| formula | case | method | remark | result |
|---|---|---|---|---|
| hydroxylated m-ZrO2(-111) at a bridging OH coverage of 4.5 nm⁻² | In atom (bonded to 3 C, and to O of the surface) of intact adsorbed InMe3, surface concentration Γ = 0.75 nm⁻² | HSE06 ΔSCF on r2SCAN+rVV10 geometries | not checked against measurements; a bond of the surface opens | In 3d5/2 BE shift (ref. In with 3 C neighbors in InMe3 gas) -2.00 eV |
| an O vacancy near the interface of amorphous Al2O3 on amorphous SiO2 | 2.6 Å into the amorphous Al2O3 from interface 1 | r2SCAN | one site in one model; one charge is only metastable; the glass itself may hold the carrier; includes a wider rearrangement of the stack; the same calculation in HSE06 missed its lab check | 0/-1 trap level above the valence band edge of amorphous Al2O3 4.60 eV |
| single Sn adatom on the bare wurtzite ZnO(10-10) surface | - | transition-state theory on rev-vdW-DF2 with r2SCAN+rVV10's prefactor | the same calculation in r2SCAN+rVV10 missed its lab check on barriers; the adatom is metastable, as it's lower once it enters or rearranges the surface; assumes that the spin changes freely along the path; the prefactor is assumed, and may be tenfold off | single-path hopping rate in the most favorable direction at 25 °C 4.2e+09 s⁻¹; single-path hopping rate in the most favorable direction at 100 °C 2.1e+10 s⁻¹; single-path hopping rate in the most favorable direction at 250 °C 1.3e+11 s⁻¹; single-path hopping rate in the most favorable direction at 400 °C 3.6e+11 s⁻¹ |
| gaseous Ta(CH3S)F4 | - | ωB97X-D3(BJ) | - | molecular dipole moment 2.30 D |